Computed values

Formula; Space group; Functional; Remark; Result
KS2Tb; R-3m, #166; r2SCAN+rVV10; 4f moments left out; net spin moment 0.00 μB per atom
CaCoF6; R-3; r²SCAN; -; "site magnetic moment (max.) 0.81 Bohr magnetons; net magnetization 0.11 T; E(lowest non-FM order) − E(FM) 467 meV per magnetic atom"